At the HSE06 level, NiTe6O13 in R-3, #148 shows an electronic dielectric constant of 4.71, a refractive index of 2.17, a Δn of 0.116, an optical reflectivity at photon energies below Eg of 0.136 and an electronic polarizability of 37.6 Å³ per formula unit.

According to r²SCAN, delafossite YCuO2 in R-3m has an electronic dielectric constant of 4.63, a vibrational part of the static dielectric constant of 5.71, a refractive index of 2.15, a Δn of 0.157, an optical reflectivity at photon energies below Eg of 0.134 and an electronic polarizability of 8.01 Å³ per formula unit.

At the r²SCAN level, GaAl2P3O12 in C2, #5 shows an electronic dielectric constant of 2.41, a vibrational part of the static dielectric constant of 2.41, a refractive index of 1.55, a Δn of 0.015, an optical reflectivity at photon energies below Eg of 0.047 and an electronic polarizability of 17.7 Å³ per formula unit.

At the r²SCAN level, barium vanadium oxide (BaV2O6) in C222, #21 shows an electronic dielectric constant of 3.60, a refractive index of 1.90, a Δn of 0.081, an optical reflectivity at photon energies below Eg of 0.096, an electronic polarizability of 15.7 Å³ per formula unit and a highest LO frequency of the IR-active modes of 1031 cm-1.

According to HSE06, BiLaSrBaO6 in P-1, #2 has an electronic dielectric constant of 4.09, a refractive index of 2.02, a Δn of 0.016, an optical reflectivity at photon energies below Eg of 0.114 and an electronic polarizability of 20.0 Å³ per formula unit.

According to r²SCAN, NdBa2SbO6 in Fm-3m, #225 (remark: has imaginary modes) has an electronic dielectric constant of 4.00, a refractive index of 2.00, a Δn of 0.000, an optical reflectivity at photon energies below Eg of 0.111, an electronic polarizability of 19.0 Å³ per formula unit and a highest LO frequency of the IR-active modes of 717 cm-1.

At the r²SCAN+U level, titanium tantalum oxide (TiTa3O6) in R-3, #148 shows an electronic dielectric constant of 9.40, a vibrational part of the static dielectric constant of 11.7, a refractive index of 3.07, a Δn of 0.309, an optical reflectivity at photon energies below Eg of 0.258 and an electronic polarizability of 22.9 Å³ per formula unit.

According to HSE06, SrTiB2O6 in R-3, #148 has an electronic dielectric constant of 3.47, a refractive index of 1.86, a Δn of 0.196, an optical reflectivity at photon energies below Eg of 0.091 and an electronic polarizability of 12.1 Å³ per formula unit.

At the r²SCAN and r²SCAN+rVV10 level, gypsum (CaSO4·2H2O) (remark: has imaginary modes) shows an electronic dielectric constant of 2.41, a refractive index of 1.55, a Δn of 0.015, an optical reflectivity at photon energies below Eg of 0.047, an electronic polarizability of 9.14 Å³ per formula unit and a highest LO frequency of the IR-active modes of 3715 cm-1. When CaSO4·2H2O (C2/c) is measured, the refractive index is 1.53 (gypsum, at 589 nm) and the size of the birefringence is 0.0091 (gypsum, single crystal, at 600 nm).

According to r²SCAN and r²SCAN+rVV10, YInSe3 in P3m1 has an electronic dielectric constant of 6.90, a vibrational part of the static dielectric constant of 5.08, a refractive index of 2.63, a Δn of 0.004, an optical reflectivity at photon energies below Eg of 0.201 and an electronic polarizability of 22.7 Å³ per formula unit.

According to r²SCAN, RbC2O2 in C2/m, #12 has an electronic dielectric constant of 2.60, a vibrational part of the static dielectric constant of 2.90, a refractive index of 1.61, a Δn of 0.299, an optical reflectivity at photon energies below Eg of 0.055 and an electronic polarizability of 6.79 Å³ per formula unit.

At the HSE06 level, strontium zinc phosphide (SrZn2P2) in P-3m1, #164 shows an electronic dielectric constant of 8.91, a refractive index of 2.99, a Δn of 0.060, an optical reflectivity at photon energies below Eg of 0.248 and an electronic polarizability of 17.7 Å³ per formula unit.